Crystal, Symmetry, Case, Functional, Remark, Enthalpy of formation [eV/atom], experiment
Al3In3ScN7, No. 8, -, DFT-PBEsol, -, -0.84, -
BiInCsH, No. 156, -, LAK, doubtful: it includes the strain energy of another functional's geometry, -0.38, -
InNb4C2Se, No. 187, -, DFT-r2SCAN, -, -0.67, -
Al2In4P3Sb3, No. 146, -, MS0, doubtful: it includes the strain energy of another functional's geometry, -0.20, -
Pd3NbMg2, No. 123, -, OFR2, doubtful: it includes the strain energy of another functional's geometry, -0.54, -
Fe3Zr2Si, No. 194, -, DFT-r2SCAN, -, -0.46, -
CsCuF3, P4/mbm, -, DFT-r2SCAN, -, -2.34, -
WTaS3Te, No. 8, "2D slab, number of layers: 1", optB88-vdW, -, -0.81, -
VGeSb, No. 129, -, DFT-r2SCAN, doubtful: it includes the strain energy of another functional's geometry, -0.18, -
Y2Li2IBr7, No. 8, -, DFT (LDA), doubtful: it includes the strain energy of another functional's geometry, -2.09, -
Sr2IrCuO6, I4/m, -, SevenNet-0 (machine-learned potential), not the ground state; doubtful: it relaxed to a cell whose proportions differ from the given one's by over 8%, -1.60, -
Mg4VO5, I4/m, -, DFT-r2SCAN, not the ground state, -2.80, -
La6As2S, No. 12, -, DFT-PBEsol, -, -1.12, -
Ru5Ir, P-62m, -, DFT (LDA), doubtful: it includes the strain energy of another functional's geometry, -0.03, -
Ti4Co5Ag, P4/mmm, -, r2SCAN+rVV10, doubtful: it includes the strain energy of another functional's geometry, -0.16, -
Ga4Co4RhIr3Hf4, No. 215, -, DFT-r2SCAN, doubtful: it includes the strain energy of another functional's geometry, -0.73, -
ordered HgS0.5Te0.5, No. 122, -, DFT-PBEsol, -, -0.16, -
Nb2TaV2Al, C2/m, -, DFT-HSE06, doubtful: it includes the strain energy of another functional's geometry, -0.12, -
Ge4SSe3, P21/m, -, DFT-HSE06, doubtful: it includes the strain energy of another functional's geometry, -0.19, -
W3La2O12, No. 15, -, DFT-HSE06, -, -2.69, "formation enthalpy -4540 kJ/mol, or -2.768 eV/atom"
Mo6C5, No. 12, -, SOGGA, doubtful: it includes the strain energy of another functional's geometry, -0.03, -
PbTiO3, C2/m, -, SOGGA, doubtful: it includes the strain energy of another functional's geometry, -2.30, PbTiO3 (P4mm): formation enthalpy -1195 kJ/mol (298 K)
HgPdCs2Cl6, No. 139, -, PET-OMAD-S+D3(BJ) (machine-learned potential), -, -1.31, -
Mo3Ta4, No. 166, -, SevenNet-l3i5 (machine-learned potential), -, -0.18, -